Calculated properties

## In₂Ti₅N₃ (space group R3̄m)
r²SCAN results
electrical resistivity at 300 K: 59.0 μΩ-cm

## Ni2In-type CaF2 (space group P63/mmc), electrons
HSE06 with spin–orbit coupling results
absolute Seebeck coefficient S(T = 600 K) at doping level N = 1e+18 cm⁻³: -522 μV K⁻¹
absolute Seebeck coefficient S(T = 600 K) at doping level N = 1e+19 cm⁻³: -326 μV K⁻¹
absolute Seebeck coefficient S(T = 600 K) at doping level N = 1e+20 cm⁻³: -146 μV K⁻¹